Computed values

| compound | case | functional | remark | quadrupole interaction constant C_Q of the ⁷¹Ga nucleus [MHz] |
|---|---|---|---|---|
| amorphous InGaZnO4 of low density (4.75 g/cm³) | Ga atom (bonded to 3 O and 1 H; to 4 O without the defect; 1.75 Å from the defect) at an O vacancy holding one H (charge +1; as H on metal; the missing O was bonded to 2 Ga and 1 Zn; nearest metals Ga at 1.7 Å, Ga at 1.9 Å, Zn at 2.3 Å, Ga at 3.6 Å and In at 3.8 Å) | LAK on r2SCAN geometries | such values missed their lab check; a learned potential made the glass | 26.0 |